r2SCAN+rVV10 predicts that EtCOOH adsorbed on amorphous Si3N4 with 4.3 NH2 and 4.3 NH per nm² (coverage 0.86 per nm², intact) (remark: one small patch, and a learned potential made the glass; the surface is metastable, as it has a lower form) has a minimum H-bond length, adsorbate O-H···N (H···acceptor distance) of 1.57 Å, a maximum change in O–H bond length upon adsorption of 0.074 Å, a maximum change in C–O bond length upon adsorption of -0.034 Å and a largest adsorption-induced change in C-C bond length of 0.011 Å.
HSE06 on r2SCAN+rVV10 geometries predicts that P42/nmc tetragonal HfO2, Al on 12.5% of cation sites, compensating O vacancies on 3.12% of O sites (stress-free, one quasi-random Hf28Al4O62 cell) (remark: not checked against measurements; a more distorted form of the stress-free polar phase is lower; the tetragonal cell is distorted, and is tetragonal only on average) has a top of the occupied states relative to that of the polar Pca2_1 phase, anion-aligned of 0.06 eV and a lowest unoccupied level relative to that of the polar Pca21 phase, aligned at the anions of 0.44 eV.
HSE06 on r2SCAN geometries gives an O atom (bonded to 1 In and 2 Ga; 2.62 Å from the defect) at interstitial H (charge -1; as H on metal; nearest metals In at 1.8 Å, In at 2.0 Å, Ga at 3.3 Å, Ga at 3.4 Å and Ga at 3.5 Å) in amorphous In-Ga-O with In:Ga = 3:1 (remark: such values missed their lab check; a learned potential made the glass; usually not the lowest form at this charge; includes a lasting rearrangement of the glass) a ¹⁷O C_Q of 4.66 MHz.
HSE06 on r2SCAN+rVV10 geometries gives a slab model of the antipolar orthorhombic Pbca Hf0.5Zr0.5O2 (210) surface (free-standing, 3 cation layers) (indexed on a 10.0 × 5.2 × 5.1 Å cell, Hf and Zr in alternate planes, bare) (remark: not checked against measurements; it may have no barrier to the lower form; only metastable) an E_surf (mean of both faces) of 1.76 J/m2, a ΔE vs. bulk monoclinic (P21/c) of 1403.6 meV per cation and an absolute difference in E_vac between the top and bottom surfaces of 0.01 eV.
RPBE//rev-vdW-DF2 gives the reaction TaH2(Cp)* → TaH(Cp)* + H* on Si-terminated TaSi2(10-12) (remark: this method puts whole depositions too far uphill; the surface itself rearranges) an energy change of the surface reaction, each species adsorbed on its own of -0.31 eV.
ωB97M(2)//PBE0-D3(BJ) predicts that the gas-phase reaction GeMe2(OH)2 → GeMe(OH)2 + Me has an enthalpy of bond dissociation at 298 K of 343.1 kJ/mol.
DFT-r2SCAN gives 4H-SiC (P63mc) with B on 2.08% of the Si sites (1.0×10²¹ cm⁻³) (periodic array of neutral dopants, site beside 4 C (hexagonal), at the undoped r2SCAN lattice, site symmetry 3m) (remark: not checked against measurements; another form is close in energy, and other methods may prefer it) a change in the Fermi level's distance below the VBM on including SOC (rigid bands of the undoped host holding as many holes) of 0.004 eV.
RPBE//rev-vdW-DF2 predicts that CH3CCH adsorbed on C49 TiSi2(021) with Si termination (a < c < b setting) (remark: the same calculation in rev-vdW-DF2 missed its lab check) has a surface binding energy of the adsorbate, Eb (negative if bound) of -1.40 eV and a formation energy (reference species: CH4(g), H2(g)) of 3.56 eV.
DFT-HSE06 predicts that interstitial Si in CuAu-ordered GaAlAs2 (P-4m2) (an ordered alloy) (remark: a lower state may be missing; this method missed its lab check) has a (+2/0) level relative to the valence band maximum of 0.93 eV and a (+2/0) level's depth below the conduction band minimum of 0.92 eV.
RPBE//rev-vdW-DF2 predicts that the elementary step BN(C(CH3)(NCH3))(CH3)* → B* + Me-amd* over Ru(10-15) (Me-amd: N,N'-dimethylacetamidinate) has an intrinsic activation energy of the surface step, from the adsorbed reactant of 0.88 eV.
DFT-PBEsol gives Mn at the Σ7 (321)[-111] symmetric tilt grain boundary in fcc Ir (substituting for Ir, 1.21 solute atoms per nm²) a magnetic moment of the Mn impurity of 2.75 μ_B.
DFT-r2SCAN gives a-In2O3 with interstitial O (charge -1, with O bonded to In at 2.14 Å, In at 2.16 Å, In at 2.30 Å) (remark: a learned potential made the glass) a net atomic charge of that O from Bader analysis of -0.99 e.
DFT-r2SCAN predicts that Sn migration by the vacancy mechanism in zinc-blende InP (F-43m) (path: the lowest for long-range travel, on In's site, paired with a vacancy of In, charge -2) (remark: this method missed its lab check) has a ΔP_min, lowest principal value of the transition-state elastic dipole tensor less the orientational average of the ground-state one (P > 0 for expansion) of -2.6 eV, a middle principal value of the elastic dipole difference between the transition state and the orientational average of the ground state, positive for expansion of -0.1 eV and a largest eigenvalue of ΔPij = Pij(saddle) − ⟨Pij(ground state)⟩ averaged over orientations (positive for lattice expansion) of 5.5 eV.
DFT (LDA) gives polar orthorhombic (Pca21) Hf0.5Zr0.5O2 with Ca on 3.12% of the cation sites and compensating vacancies on 1.56% of the O sites ((001) film at -3% biaxial strain, one quasi-random Zr16Hf15CaO63 cell, single domain, axis 1 the long one and 3 along the polarization as counted from fluorite) (remark: not checked against measurements; functionals disagree widely) a 33 component of the piezoelectric stress tensor e of -0.66 C/m².
r2SCAN + T-matrix and Boltzmann transport gives the point defect C_N in boron nitride (F-43m) (charge -1, no free-carrier scattering, 1e20 defects/cm³) (remark: this method missed its lab check on dopants that give free carriers; the defect's scattering is probably a little low) a mean defect-induced phonon scattering rate at 3 THz of 0.0015 ns⁻¹, a mean defect-induced phonon scattering rate at 4 THz of 0.0053 ns⁻¹, a mean defect-induced phonon scattering rate at 6 THz of 0.032 ns⁻¹, a mean defect-induced phonon scattering rate at 8 THz of 0.10 ns⁻¹, a mean defect-induced phonon scattering rate at 12 THz of 0.41 ns⁻¹ and a mean defect-induced phonon scattering rate at 16 THz of 1.5 ns⁻¹.
PBE0-D3(BJ) predicts that the gas-phase reaction GeMe3(OtBu) → GeMe2(OtBu) + Me has a d(Ge-C) to the leaving ligand in the reactant of 1.950 Å, a total Wiberg-Mayer bond index to the leaving ligand of 0.88, a relaxed bond force constant k_relaxed for the bond that dissociates of 254 N/m, a total Bader charge of the departing ligand in the reactant complex of -0.39 e and a De to unrelaxed fragments of 372 kJ/mol.
DFT-r2SCAN gives the C_i–C_i defect pair in copper dialuminide (I4/mcm) (θ phase structure, 96-site supercell) (remark: not checked against measurements) an E_bind for the most energetically favourable geometry found (positive if bound) of 0.517 eV.
HSE06 on r2SCAN geometries gives a Zn atom (neighbours O at 1.97, 1.97 and 2.07 Å; nearest metal Ga at 2.79 Å; 1.37 Å from the defect) at an O vacancy (charge +1; the missing O was bonded to 1 Ga and 3 Zn; nearest metals Zn at 1.4 Å, Ga at 1.6 Å, Ga at 3.2 Å, Zn at 3.2 Å and Ga at 3.6 Å) in amorphous In-Ga-Zn oxide (In:Ga:Zn = 1:3:2) (remark: a learned potential made the glass; this form is never the stable one in HSE06) a local s spin magnetization inside the PAW sphere of 0.078 electrons, an atomic p spin population (PAW sphere) of 0.066 electrons and a l = 2 spin population in the atom's PAW augmentation sphere of 0.005 electrons.
r2SCAN+rVV10 predicts that a C atom (bonded to H, 2 C and Co, and to 2 Mo of the surface) of intact adsorbed CoCp2 on adsorbate-free Mo (110) facet (coverage 0.89 per nm²) (remark: partly dissociated, with a bond stretched by over 18%) has a r(C-H) of 1.19 Å, a shortest C–C bond of 1.47 Å, a longest C–C bond of 1.50 Å, a r(C-Co) of 2.42 Å, a d_min(C_ads–Mo_surf) of 2.25 Å and a longest C–Mo bond length to the surface of 2.51 Å.
transition-state theory on optB88-vdW//r2SCAN+rVV10 predicts that the reaction HfCp(NMe2)3 → C11H22HfN3* + H* (by C-H scission; HfCp(NMe2)3 = (cyclopentadienyl)tris(dimethylamido)hafnium) at a full inhibitor layer of C6H6 (bound by C6H6 → C6H5* + ½ H2; 2.7 per nm²) on bare (110) face of tungsten (1.48 nm² cell, gas at 10 Pa) (remark: not checked against measurements; a product has no bond to the surface, and might desorb; assumes that the H is carried off; with estimated vibrations) has a base-10 logarithm of the per-site net rate in s⁻¹ at 150 °C, assuming no competing reactions of -12.1, a base-10 logarithm of the per-site net rate in s⁻¹ at 250 °C, assuming no competing reactions of -11.1 and a base-10 logarithm of the per-site net rate in s⁻¹ at 350 °C, assuming no competing reactions of -10.4.
HSE06 ΔSCF predicts that an O atom (bonded to 2 Si at 1.60 Å with an angle of 148°; 3.4 Å from the defect's centre; 6.6 Å into the amorphous SiO2 from the interface) at a Si dangling bond (backed by three O) (charge 0; spin moment 1 μB; 3.3 Å into the amorphous SiO2 from the interface) in a stack of SiO2-covered Si(001) (model #4) (remark: atoms' shifts narrowly missed their lab check; one small model of the interface; the mean of any spin-split line) has an O 1s binding energy shift with respect to the same atom without the defect of 0.00 eV.
r2SCAN+rVV10 gives the reaction O-H* + MoF6 → O-MoF5* + HF at a full inhibitor layer of ethanol (bound by EtOH + OH* → C2H5O* + H2O; 5.4 per nm²) on amorphous Al2O3 with 7.2 OH per 100 Å² of surface (1.11 nm² cell) (remark: not checked against measurements; from a constrained structure, not a true saddle; one patch of a glass that a learned potential made; the slab has a lower form) an ETS − E(separated reactants) of -0.23 eV, an activation energy from the adsorbed state of 0.52 eV and an inhibitor-induced shift in transition-state energy (inhibited minus uninhibited surface, each at its best site) of 1.02 eV.
DD-PBE0 on r2SCAN geometries predicts that a single interstitial Al atom in a-Ta2O5 (Fermi level at mid-gap) (remark: not checked against measurements; a learned potential made the glass) has a ground-state charge state of 3 e.
LAK on r2SCAN geometries predicts that heavily doped SiGe (F-43m) with 3.7% substitution of Si by Ga ([Ga] = 8.7×10²⁰ cm⁻³) (ordered alloy, periodic array of neutral dopants, at the undoped r2SCAN lattice, no spin-orbit coupling) (remark: not checked against measurements) has a VBM shift upon doping, with host-core alignment of 0.163 eV, a spectral weight PKm(k) of the valence band edge state of 92 %, a Ga character at the top of the valence band of 5.6 %, a conduction-band shift ΔEc relative to the undoped crystal, aligned at the host cores of 0.068 eV, a band-unfolding weight of the CBM state of 98 % and a CBM weight on Ga of 1.2 %.
r2SCAN+rVV10 gives an isolated TiO2(101) slab of 4 cation layers cleaved from bulk anatase (I41/amd) (in-plane lattice relaxed, with areas as cut, bare) (remark: not checked against measurements; the k-mesh can miss a band edge) a mean electron affinity χ of the two faces, referenced to the bulk conduction band minimum of 5.14 eV.
r2SCAN+rVV10 gives a perovskite superlattice with SrTiO3 and SrZrO3 layered parallel to the (111) plane (2 and 2 cation planes in turn, stress-free, space group Pc) (remark: not checked against measurements) a CN_eff(Ti) of 6, a maximum displacement d_max of Ti from its ideal site of 0.03 Å, a mean bond distance around Zr of 2.076 Å, a min. Zr bond length of 2.058 Å, a CN_eff(Zr) of 6 and a maximum displacement d_max of Zr from its ideal site of 0.04 Å.
DFT (LDA) gives cation-codoped polar orthorhombic HfO2 containing Sc (6.25% of cation sites) and W (3.12% of cation sites) (stress-free, one quasi-random Hf29Sc2WO64 cell, single domain, axis 1 the long one and 3 along the polarization as counted from fluorite) (remark: not checked against measurements) a stiffness coefficient C11 of 414 GPa, a stiffness coefficient C22 of 409 GPa, a stiffness coefficient C33 of 395 GPa, a stiffness coefficient C23 of 137 GPa, a stiffness coefficient C13 of 129 GPa and a stiffness coefficient C12 of 165 GPa.
DFT-r2SCAN predicts that an O atom (bonded to 1 In and 2 Zn at 1.87 to 2.08 Å) in amorphous In-Zn oxide (In:Zn = 1:3) (defect-free, quenched sample 4) (remark: such values missed their lab check; a learned potential made the glass) has a ¹⁷O C_Q of 3.68 MHz and an electric-field-gradient (EFG) asymmetry η of 0.57.
r2SCAN + Boltzmann transport with a constant mean free path predicts that tetragonal tungsten disilicide (r2SCAN structure) (remark: this method missed its lab check; the bands' parts of the mean Hall coefficient nearly cancel, so unequal scattering could change even its sign) has an ordinary Hall coefficient for B ∥ a and ωcτ ≪ 1 at 295 K (RH < 0 for electrons) of -11.6 ×10⁻¹⁰ m³/C, a low-field ordinary RH (295 K, H ∥ c) of 31.9 ×10⁻¹⁰ m³/C and a direction-averaged ordinary low-field Hall coefficient RH at 295 K (negative for electrons) of 2.92 ×10⁻¹⁰ m³/C.
rev-vdW-DF2//r2SCAN+rVV10 predicts that the etch step (*Ge)2(*SiCl)SiCl + Cl(g) → (*Ge)2SiCl2 + *SiCl• (Cl• breaking the Si-Si dimer bond; Ge in place of two of the site's Si neighbours) on Si(100)-(2×1):Cl with one Cl on each dimer atom (1.18 nm² cell) (remark: r2SCAN+rVV10 missed its lab check on barriers; its electronic state is in doubt; other bonds change too; semilocal DFT tends to lower or remove radicals' barriers; the etchant has already bound at the start; the path was followed in a higher electronic state; the saddle covers only part of the step; the saddle may be that of another motion) has a backward reaction barrier of 0.23 eV.
DFT-HSE06 predicts that free-standing 1T-SnS2 ML with OH in place of one S atom (remark: such sites, shapes and spins missed their lab check) has an overall spin moment when the charge is +1 of 0.0 μ_B and an overall spin moment when the charge is -1 of 0.0 μ_B.
transition-state theory on r2SCAN+rVV10 gives HfI4 adsorbed on a full inhibitor layer of trimethoxy(propyl)silane (bound by Si(nPr)(OMe)3 + H* → SiC5H13O2* + CH4O; 2.5 per nm²) on amorphous HfO2 with 6.7 OH per nm² (1.19 nm² cell, gas at 10 Pa) (remark: not checked against measurements; one patch of a glass that a learned potential made; with estimated vibrations) a log10(equilibrium coverage) of the molecularly adsorbed species at 250 °C, as a fraction of sites and with reactions neglected of -9.8.